formula	symmetry	case	theory	result
Cs2S5Sn2	No. 15	-	r2SCAN+rVV10	calculated Kane energy EP of the lowest direct interband transition 0.00 eV
TcO3F (pertechnetyl fluoride)	No. 14	-	r2SCAN+rVV10	calculated Kane energy EP of the lowest direct interband transition 0.14 eV
NbO4Sb	No. 9	-	r²SCAN	calculated Kane energy EP of the lowest direct interband transition 0.04 eV
AlSeF	P-6m2	-	r2SCAN+rVV10	calculated Kane energy EP of the lowest direct interband transition 0.16 eV
Li3LaSbAs	P2/m	gap: G0W0, wavelength: 1064, thickness: 500	r²SCAN	calculated Kane energy EP of the lowest direct interband transition 0.99 eV
CsPSe4Zn	No. 23	-	r2SCAN+rVV10	calculated Kane energy EP of the lowest direct interband transition 0.01 eV
Ba2F4I2O2U	No. 139	-	r²SCAN	calculated Kane energy EP of the lowest direct interband transition 0.00 eV
AlMg4NaP4	No. 12	-	r²SCAN	calculated Kane energy EP of the lowest direct interband transition 0.38 eV
LiIn2P2	R-3m	-	r2SCAN+rVV10	calculated Kane energy EP of the lowest direct interband transition 3.13 eV; calculated absorption onset offset E_onset − Eg 0.33 eV
CaN2Zn2	No. 164	-	r2SCAN+rVV10	calculated Kane energy EP of the lowest direct interband transition 4.23 eV
As2GeTe4	No. 166	-	r2SCAN+rVV10	calculated Kane energy EP of the lowest direct interband transition 2.08 eV; calculated absorption onset offset E_onset − Eg 0.23 eV
AsCsMoO6	No. 62	-	r²SCAN	calculated Kane energy EP of the lowest direct interband transition 0.28 eV